Calculated properties

1. TbAuGe (P6<sub>3</sub>mc, No. 186): PBE crystallographic density D<sub>x</sub> 11.10 g cm⁻³, formation energy with respect to competing phases -79 meV atom⁻¹, total DOS at the Fermi energy 0.15 per eV per atom
2. YAu<sub>8</sub> (I4/mmm, No. 139): r2SCAN E<sub>form</sub> -0.3 eV/atom
3. Cs<sub>4</sub>CaCdO<sub>4</sub> (P2<sub>1</sub>2<sub>1</sub>2, No. 18): r2SCAN E<sub>form</sub> -1.6 eV/atom
4. Li<sub>5</sub>Mg<sub>2</sub>Rh<sub>2</sub>As<sub>3</sub> (P3m1, No. 156): PBE E<sub>form</sub> -0.5 eV/atom
5. Mg<sub>2</sub>TiO<sub>4</sub> (P4<sub>1</sub>22, No. 91): HSE06 calculated minimum direct energy gap 5.31 eV, crystallographic density D<sub>x</sub> 3.57 g cm⁻³, formation energy with respect to competing phases -5 meV atom⁻¹ [lab value: density 3.52 g/cm³ (tetragonal)]
6. NaClO<sub>4</sub> (F-43m, No. 216): HSE06 calculated minimum direct energy gap 7.18 eV
7. SmBi<sub>4</sub> (P4/nbm, No. 125): r2SCAN+rVV10 (remark: 4f moments left out) magnetic moment per atom 0.0 μB/atom
8. NaRhZn<sub>2</sub>P (P4/nmm, No. 129): r2SCAN+rVV10 E<sub>form</sub> -0.4 eV/atom
9. Sc<sub>2</sub>CBi (P6<sub>3</sub>/mmc, No. 194): r2SCAN volume 19 Å³/atom
10. NaRuO2 (C2/m): r2SCAN E<sub>form</sub> -1.3 eV/atom
11. vacancy-ordered double perovskite Cs<sub>2</sub>TiCl<sub>6</sub>: r2SCAN magnetic moment per atom 0.0 μB/atom
12. I-Cu<sub>2</sub>WS<sub>4</sub>: r2SCAN+rVV10 crystallographic density D<sub>x</sub> 4.96 g cm⁻³, cohesive energy E<sub>c</sub> 4.66 eV/atom
13. HgFeF<sub>5</sub> (Immm, No. 71): r2SCAN volume 15 Å³/atom
14. Cr<sub>2</sub>OCl<sub>2</sub> (Fddd, No. 70): r2SCAN+U fit to orders magnon bandwidth W from a fit to the energies of magnetic configurations 36 meV, Curie-Weiss temperature from energy mapping -123 K, magnon velocity from energy mapping 9.3 km s⁻¹, mean-field Néel temperature T_N from energy mapping 221 K
15. NaPH<sub>2</sub> (Fddd, No. 70): r2SCAN modulus of rigidity (G) 1.9 GPa, E-modulus 5 GPa
16. CsK2Bi (Fm-3m): PBE magnetic moment per atom 0.0 μB/atom
17. K3Zn2MnF9 (P4/mmm): r2SCAN+U crystallographic density D<sub>x</sub> 3.81 g cm⁻³, formation energy with respect to competing phases 3 meV atom⁻¹
18. tetragonal scheelite BiVO4 (I41/a): r2SCAN E<sub>form</sub> -2.1 eV/atom
19. KBe4AsSe3 (Amm2): r2SCAN+rVV10 crystallographic density D<sub>x</sub> 3.34 g cm⁻³, formation energy with respect to competing phases 45 meV atom⁻¹, cohesive energy E<sub>c</sub> 3.85 eV/atom
20. cubic CsPbBr3 (Pm-3m): r2SCAN+rVV10 modulus of rigidity (G) 10 GPa, E-modulus 26 GPa [lab value: CsPbBr3 (Pnma): Young's modulus 15.8 GPa]
21. RbMnCu<sub>3</sub>As<sub>2</sub> (Pnma, No. 62): r2SCAN+rVV10 (remark: the magnetic order is undecided) largest atom-resolved magnetic moment 3.83 μ_B, net magnetization 0.00 T, spin polarization ratio at the Fermi energy (absolute value) 0.0 %, energetic preference for ferromagnetism over the lowest-lying alternative ordering 0.0 meV per magnetic atom
22. CsBaBr<sub>3</sub> (Cmcm, No. 63): r2SCAN+rVV10 E<sub>form</sub> -2.3 eV/atom
23. RbBeSbF<sub>6</sub> (P2<sub>1</sub>, No. 4): HSE06 calculated energy band gap 6.8 eV
24. AuPSe (R-3): r2SCAN magnetic moment per atom 0.0 μB/atom